First-principles data

Compound; Space group; System; Method; Result
SnGe7Si4; Cm, monoclinic; (010) in-plane biaxial strain of -0.75%; PET-OMat-S (machine-learned potential); volume 23.2 Å³ per atom
Pb3Mo2O7; I4/mmm, tetragonal; -; LAK; density of states within about 0.4 eV of the Fermi level 0.421 states/eV per atom